Calculated properties

gas-phase reaction MoO2Br2 + SiH3OSiOSiH3 → MoO2(SiBr(OSiH3)2)Br, second reactant: a molecular model of a twofold Si, which is a silylene; surface modeled: silica
functional: ωB97X-D3(BJ)
length of the reacting Mo–Br bond in the first reactant: 2.38 Å
first-reactant Mayer bond order for the Mo–Br bond that undergoes reaction: 1.03
q$_{Hirshfeld}$(Mo) in the first reactant: 0.83 e

amorphous Ta$_2$O$_5$ film surface with an areal OH density of 4.7/nm², tricarbonyl(trimethylenemethane)ruthenium adsorbed on a full inhibitor layer of (dimethylamino)trimethylsilane (bound by SiMe3(NMe2) + H* → SiC3H9* + C2H7N; 3.9 per nm²), slab cell with a surface area of 1.27 nm²
functional: r2SCAN+rVV10
remark: one patch of a glass that a learned potential made; the slab has a lower form
nearest molecule-to-inhibitor H-H distance: 2.28 Å
z-position of the precursor Ru relative to the top heavy atom of the undisturbed layer: 1.7 Å
sum of the Bader net atomic charges over the adsorbed molecule: 0.00 e